First-principles data

At the r2SCAN meta-GGA level, Ra$_{3}$SrSe$_{4}$ (No. 65) shows a density of 5.935 g/cm3, an average nearest-neighbour interatomic distance of 3.310 angstrom, an a-axis lattice constant of 9.502 angstrom, a lattice parameter b of 13.42 angstrom, a c-axis lattice parameter of 4.745 angstrom and an average Se-site bond length (6 nearest neighbors) of 3.358 angstrom.
According to DFT (PBEsol), HfV2C2N (P3m1) (remark: without LO-TO splitting) has a top zone-centre optical mode of 687 cm^-1.
At the DFT-LDA level, La$_{2}$GaNiB$_{2}$N$_{2}$ (No. 115) shows a computed band gap of 0.00 eV.
According to HSE06 hybrid DFT, SrAlInSnO6 (R3) (+2% biaxial strain in the (11-20) plane, other dimensions held) has a computed E$_{g}$ (direct) of 4.368 eV.
According to DFT-LDA, Na$_{3}$ZnF$_{6}$ (No. 146) (remark: doubtful: it includes the strain energy of another functional's geometry) has a ΔH$_{f}$ of -2.49 eV per atom.
According to r²SCAN+D3(BJ), Cu$_{4}$ZrS$_{4}$ (No. 121) has a ΔH$_{f}$ of -0.74 eV per atom.
At the DFT (PBEsol) level, SrIrGe$_{3}$ (No. 107) shows a frequency of the lowest Γ-point optical mode (negative values denote imaginary frequencies) of 97.11 cm^-1.
At the r2SCAN meta-GGA level, V2CuS4 (Imm2) (at 10 GPa) shows an average volume per atom of 15.0 Å^3/atom.